Calculated properties

| compound | case | method | remark | stable charge across the gap of GaN [e] |
|---|---|---|---|---|
| C on N's site with added H near the interface of Al2O3 on GaN(0001) | 4.1 Å deep in GaN, interface 1, Ga-face (0001) GaN/Al$_2$O$_3$ | HSE06 | one site in one model; shallow levels aren't counted | 0.00 |